Crystal; Symmetry; Case; Theory; Remark; Result; experimental value
rhombohedral NaBe₄As₃; R3̄m, no. 166; neutral V_As center (8-fold site), 32-atom cell; HSE06; -; "theoretical largest energy gap near the Fermi level 0.609 eV; theoretical gap between the highest occupied and lowest unoccupied levels 0.000 eV"; -
tetragonal trinickel silicide; I4/mmm, no. 139; (100) surface, 7.0 Å film; HSE06; doubtful: it includes the strain energy of another functional's geometry; specific surface energy 2.12 J/m^2; -
tetragonal BeHgPb₂S₄; P4̄2m, no. 111; -; r²SCAN; -; ΔHf -0.46 eV/atom; -
rhombohedral Rh₄Cu; R3̄m, no. 166; (101̄1) surface, 6.9 Å film; r²SCAN; -; specific surface energy 2.50 J/m^2; -
trigonal Ni₂In₃; P3̄m1, no. 164; Ir_In center (6-fold site), 1 in 18; r²SCAN+SOC; -; near-Fermi-level density of states (DOS, window half-width ≈ 0.4 eV) 0.459 states/eV per atom; -
trigonal LaAlSi₂; P3̄m1, no. 164; (112̄0) surface, 8.3 Å film; PET-MAD-S 1.6 (machine-learned potential); -; specific surface energy 1.00 J/m^2; -
rhombohedral indium(II) telluride; R3̄m, no. 166; -; optB86b-vdW; doubtful: the gap is so narrow that the bands may be inverted; electron effective mass m* 0.05 m_e; InTe (tetragonal, I4/mcm): electron mass = 0.09 m_e
orthorhombic Hf₂Zn₃Ga; Pmm2, no. 25; neutral V_Hf center (next to 2 Ga, 2 Hf and 10 Zn), 36-atom cell, from the pure elements; HSE06; doubtful: it includes the strain energy of another functional's geometry; E_form 2.63 eV; -